GGA-PBEsol gives CsK3Au2Bi2 (Pm) a lowest ω_opt(Γ) (< 0 if imaginary) of 22.56 cm-1.
GW (G₀W₀@HSE06) predicts that LiHfPtGa (F-43m) has a theoretical energy band gap of 1.94 eV.
optB88-vdW gives Y4AsS3 (I4/mmm) (using the Y4SbS3 cell parameters) a near-Fermi-level density of states (DOS, window half-width ≈ 0.2 eV) of 0.447 states/eV per atom.
HSE gives K2PtP2 (Cmcm) (remark: doubtful) a hole effective mass m_h* harmonically averaged over directions of 0.496 mₑ.
PBEsol+DMFT gives CaMo2O5 (P2_1/m) a largest screened d-shell local moment in the paramagnetic phase of 0.153 μB, a largest instantaneous d-shell magnetic moment of 1.606 μB and a mass enhancement m*/m of 1.105.
PET-OMat-S (machine-learned potential) predicts that Sr2HgP2 (I4/mmm) (remark: without LO-TO splitting) has a highest Γ-point phonon frequency of 322 cm-1.
HSE predicts that Te2SeSO8 (Cm) (remark: doubtful: the cell and its end members may not have kept one structure) has a formation energy referenced to the Ima2 phases of TeSO4 and TeSeO4 of -0.826 meV/atom.
GGA-PBEsol predicts that InAl5AsSb5 (P3m1) has an E_form of -0.14 eV/atom.
MGGAC gives Ca2TlInBr5Cl (P1) (remark: doubtful) a hole effective mass m_h* harmonically averaged over directions of 2.650 mₑ.
GGA-PBEsol gives ZnAl2B6 (P6/mmm) a room-temperature resistivity of 3.7 uOhm cm.
r²SCAN gives Ti2Pt2Ni2InAl (P-4m2) (ε_[001] = -0.5%, uniaxial) a near-Fermi-level density of states (DOS, window half-width ≈ 0.2 eV) of 0.746 states/eV per atom.
HSE predicts that ScRbO2 (R-3m) has a median photon energy hν for optical transitions of 10.43 eV.